Simulation summary

Task: estimate the r2SCAN+rVV10 result for a surface Pd atom (bonded to H and 9 Pd; 0.1 Å above the adsorbate-free surface's top heavy atom; one of 2 alike) beside reacted SiHCl3 (split into Cl3Si (on Pd) and H (on Pd)) on adsorbate-free Pd(111) (coverage 0.95 per nm²) (remark: other products may be lower).
Answer: bond length Pd-H 1.77 Å, shortest bond length Pd-Pd 2.72 Å and longest bond length Pd-Pd 2.80 Å

Q: What does optB88-vdW on rev-vdW-DF2 geometries give for an ordered monolayer of the carboxylic acid C3H6O2 (R-COOH → RCOO* + ½ H2, R = ethyl) on bare Pt(111) substrate (4.28 molecules per nm², 2 per cell) (remark: this kind of calculation missed its lab check; such changes were mostly too negative; noisy by about 0.05 eV)?
A: The change in work function on coating is -1.96 eV.